| Formula | Symmetry | System | Method | Remark | Result |
|---|---|---|---|---|---|
| cubic ZnSe | - | Bi replacing Se, each chemical potential set to the energy per atom of the pure element | HSE06 | not checked against measurements | formation energy with Fermi level in mid gap 3.49 eV; most stable charge with Fermi level in mid gap 0.00 e; formation energy with Fermi level at valence band top (charge +3) 2.71 eV; formation energy with Fermi level at valence band top (charge +1) 2.79 eV; formation energy with Fermi level at valence band top (charge 0) 3.49 eV; formation energy with Fermi level at valence band top (charge -1) 4.75 eV |
| 4H-SiC | No. 186 | Ir interstitial, 4H polytype, charge +2, spin 1/2, about Cs symmetry, nucleus: C with 4 Si at 1.87 to 1.98 Å and 1 Ir at 2.36 Å, 2.36 Å from the atom with the most spin | HSE06 | this charge is never the stable one; sensitive to the k-mesh | principal ¹³C hyperfine value (smallest in size) 40.1 MHz; principal ¹³C hyperfine value (middle in size) 41.1 MHz; principal ¹³C hyperfine value (largest in size) 72.0 MHz; core-polarization part of the isotropic ¹³C hyperfine coupling -10.3 MHz |